## tetragonal IrPtNi2Al4 in I4mm
DFT (PBEsol) results
elastic constant C33: 219.8 GPa
elastic constant C44: 115.8 GPa
Poisson's ratio (Hill average): 0.357
longitudinal speed of sound in a polycrystal: 5.301 km/s
transverse speed of sound in a polycrystal: 2.499 km/s
elastic Debye temperature: 356.6 K